Simulation summary

Q: What does PBEsol+DMFT give for an In-on-Ru substitution in RuCo₂Ni (P-6m2) (substituted fraction x = 1/9)?
A: The maximum dynamically screened moment of a d shell in the paramagnetic state is 0.854 Bohr magnetons and the maximum equal-time d-shell moment is 1.648 Bohr magnetons.

Task: estimate the PBEsol+DMFT result for Cu₂FeSiSe₄ (Fmm2).
Answer: maximum dynamically screened moment of a d shell in the paramagnetic state 3.771 Bohr magnetons and maximum equal-time d-shell moment 3.816 Bohr magnetons

Q: What does PBEsol+DMFT give for a Hf-on-vanadium substitution (site 1 of 2) in ZrV₂SnSe₈ (P2/m) (substituted fraction x = 1/4)?
A: The maximum dynamically screened moment of a d shell in the paramagnetic state is 1.509 Bohr magnetons and the maximum equal-time d-shell moment is 2.159 Bohr magnetons.

Task: estimate the PBEsol+DMFT result for MnAuSe₄ (P2/m).
Answer: maximum dynamically screened moment of a d shell in the paramagnetic state 2.394 Bohr magnetons and maximum equal-time d-shell moment 2.799 Bohr magnetons

Q: What does PBEsol+DMFT give for the (110) surface of CoAg2Al2 (I4mm) (14.6 Å film)?
A: The maximum dynamically screened moment of a d shell in the paramagnetic state is 0.998 Bohr magnetons, the maximum equal-time d-shell moment is 1.602 Bohr magnetons and the quasiparticle mass renormalization is 1.971.

Q: What does PBEsol+DMFT give for a Co-on-Ge substitution in L12 Mn₃Ge (Pm-3m) (substituted fraction x = 1/8)?
A: The maximum dynamically screened moment of a d shell in the paramagnetic state is 2.970 Bohr magnetons and the maximum equal-time d-shell moment is 3.285 Bohr magnetons.

Task: estimate the PBEsol+DMFT result for a La-on-Y substitution in CaCu5-type YFe₅ (P6/mmm) (substituted fraction x = 1/6).
Answer: maximum dynamically screened moment of a d shell in the paramagnetic state 1.810 Bohr magnetons and maximum equal-time d-shell moment 2.367 Bohr magnetons

Task: estimate the PBEsol+DMFT result for a neutral C-site vacancy in Mn₂AuC (P6₃/mmc) (32 atoms per supercell).
Answer: maximum dynamically screened moment of a d shell in the paramagnetic state 3.270 Bohr magnetons and maximum equal-time d-shell moment 3.489 Bohr magnetons

Task: estimate the PBEsol+DMFT result for a Mn-on-Sn substitution in Sn₆SiO₈ (F-43m) (x_Mn = 16.7%).
Answer: maximum dynamically screened moment of a d shell in the paramagnetic state 4.842 Bohr magnetons and maximum equal-time d-shell moment 4.858 Bohr magnetons

Q: What does PBEsol+DMFT give for a Cd-on-Fe substitution (next to 8 Fe) in D03 Fe₃Si (substituted fraction x = 1/24)?
A: The maximum dynamically screened moment of a d shell in the paramagnetic state is 2.378 Bohr magnetons and the maximum equal-time d-shell moment is 2.628 Bohr magnetons.

Q: What does PBEsol+DMFT give for the (100) surface of NbCoP (Pnma) (6.1 Å film)?
A: The maximum dynamically screened moment of a d shell in the paramagnetic state is 0.229 Bohr magnetons, the maximum equal-time d-shell moment is 1.748 Bohr magnetons and the quasiparticle mass renormalization is 1.259.

Task: estimate the PBEsol+DMFT result for Zr3TiTa2Ge4 (Amm2).
Answer: maximum dynamically screened moment of a d shell in the paramagnetic state 0.085 Bohr magnetons, maximum equal-time d-shell moment 1.611 Bohr magnetons and quasiparticle mass renormalization 1.030